Simulation summary

DFT-PBEsol predicts that TiSiC₂ (P-4m2) (+2.4% uniaxial strain along [100], other dimensions held) has an energy difference ΔE with respect to the unstrained lattice of 7.033 meV/atom and an axial stress under uniaxial loading (tensile positive) of 7.982 GPa.
AM05 predicts that VLi₃S₃Se (R3m) has a formation energy from the elements of -1.02 eV atom⁻¹.
PBEsol+U+SOC predicts that Cu2MnSiSe4 (I-42m) has a magnetization M of 0.62 Bohr magnetons per atom.
HSE12 predicts that CsNa4CuO2Se (P4/mmm) has a computed energy band gap of 2.49 eV.
DFT-PBEsol predicts that PtPdTe₁₀ (P-1) has a volume of 28.0 Å3/atom.
MACE-MPA-0 (machine-learned potential) predicts that BaLaCoO4 (I4mm) has a K0 of 87 GPa.
DFT-HSE06 predicts that In₂LaKI₆ (R3) has a computed minimum direct band gap of 3.266 eV.
rMS-RPBEl gives InNbO4 (Pnc2) (-1.2% biaxial strain in the (001) plane) an energy difference ΔE with respect to the unstrained lattice of 3.327 meV/atom and an average in-plane stress (tensile positive) of -3.219 GPa.